Calculated properties

crystal	symmetry	theory	magnetic moment [μB per atom]
magnesium manganese oxide MgMn4O8	P-1	HSE06 hybrid DFT	0.0